* Ti6PtAs2 (No. 189): r2SCAN reflectance dip wavelength 460 nm, minimum reflectance of the dip 49 %
* C20H20F6O4PS12 (No. 2): r2SCAN+rVV10 reflectance dip wavelength 660 nm, minimum reflectance of the dip 8 %
* Zr4Bi2Sb (No. 122): r2SCAN reflectance dip wavelength 430 nm, minimum reflectance of the dip 40 %
* W2PdPt3 (Pmm2): r2SCAN reflectance dip wavelength 560 nm, minimum reflectance of the dip 55 %
* HfZrFeRu (No. 216): r2SCAN reflectance dip wavelength 660 nm, minimum reflectance of the dip 48 %
* Sr6Au5 (Immm): r2SCAN reflectance dip wavelength 440 nm, minimum reflectance of the dip 22 %
* TaPd4Pt4 (I4/mmm): r2SCAN reflectance dip wavelength 540 nm, minimum reflectance of the dip 59 %
* Cu15Al4Ge (No. 123): r2SCAN reflectance dip wavelength 440 nm, minimum reflectance of the dip 48 %
* Sc6Pd5Ge (No. 71): r2SCAN reflectance dip wavelength 460 nm, minimum reflectance of the dip 26 %
* Sc4Pd2CuGa (No. 166): r2SCAN reflectance dip wavelength 430 nm, minimum reflectance of the dip 30 %
* TaFeB4 (No. 191): r2SCAN reflectance dip wavelength 580 nm, minimum reflectance of the dip 51 %
* YPt2In2 (No. 129): r2SCAN reflectance dip wavelength 420 nm, minimum reflectance of the dip 39 %